DFT results

crystal; space group; case; method; remark; result
LaAg3Sb2; P-3m1; +1.12% shear strain between [1-100] and [11-20]; r²SCAN; -; "mean distance to the nearest neighbour 2.907 Å; shortest distance from La to its first shell of neighbours 3.251 Å; longest distance from La to its first shell of neighbours 3.274 Å"
PbHg3Te4; Cm, No. 8; -; GGA-PBEsol; -; volume 37 Å³/atom
Ni3AuSn2; P3m1; -; mBEEF; -; density of states within about 0.4 eV of the Fermi level 0.638 states/eV per atom
GdCoPbSi2; Aem2, No. 39; pressurized to 2.5 GPa; r²SCAN; -; net moment 1.4 μB/atom
Sr2Cu2HfSe5; C2/m, No. 12; -; r²SCAN; -; energy of formation -1.5 eV/atom
In7GaSe5S3; P3m1; -; rVV10; without LO-TO splitting; top optical phonon 266 cm-1
tin monocarbide; P3m1, No. 156; -; r²SCAN; -; energy of formation 0.7 eV/atom
Pd2Cd; P6_3/mmc, No. 194; -; r²SCAN; -; density of states within about 0.2 eV of the Fermi level 0.302 states/eV per atom
VAu2; Cmcm, No. 63; -4.5% axial strain in the [100] direction; PBEsol+DMFT; -; "largest lasting moment of a d shell in the paramagnet 2.072 μB; largest instantaneous moment of a d shell 2.664 μB"
Mn2CSb; P6_3/mmc, No. 194; -; HSE; doubtful; volume 16 Å³/atom
SrYMg4Pt2; Amm2, No. 38; -2% axial strain in the [100] direction; rev-vdW-DF2; -; density of states within about 0.2 eV of the Fermi level 0.607 states/eV per atom
tetrafluorosilane; C2/c, No. 15; (001) biaxial strain, ε = +2%; rVV10; -; "energy relative to the unstrained cell 0.683 meV/atom; mean in-plane stress, positive in tension 0.367 GPa"
HfCo2NiGe2; P-4m2, No. 115; constrained to the HfPd2NiGe2 lattice; GGA-PBEsol; -; computed band gap 0.0 eV
Pb2NbIrO6; P4/mmm, No. 123; P4/mmm ordered phase, 67% dissimilar pairs; r²SCAN; -; volume 13 Å³/atom
Hg3ZnS2Se2; P3m1, No. 156; -0.5% axial strain in the [1-100] direction; r²SCAN; -; "energy relative to the unstrained cell 0.053 meV/atom; uniaxial stress, positive in tension -0.180 GPa"
In2Ga5P6Sb; R3m; -; PET-OMat-S (machine-learned potential); -; volume 24 Å³/atom
C12H14N4O6Zn; P-1, No. 2; pressurized to 1 GPa; SG4; -; mean electron mass 1.71 m_e
SnCl2F; I4/mmm, No. 139; pressurized to 6 GPa; PET-OMat-S+D3(BJ) (machine-learned potential); -; volume 26 Å³/atom
HfZrN2; Pmmn; -; GGA-PBEsol; -; energy of formation -2.0 eV/atom
HgCd4Se5; I-4, No. 82; -; r2SCAN-L; -; volume 29 Å³/atom
SnSiGe2; Amm2, No. 38; -; MS1; -; computed smallest direct gap 0.413 eV
Ge3Se4; Pbam; -; r²SCAN; doubtful: it includes the strain energy of another functional's geometry; energy of formation -0.1 eV/atom
LaNb2Si2C; P4/mmm, No. 123; -; HSE; -; density of states within about 0.2 eV of the Fermi level 0.389 states/eV per atom
AlAsSiS; P3m1, No. 156; (0001) biaxial strain, ε = -0.5%; HSE06+D3; -; volume 23 Å³/atom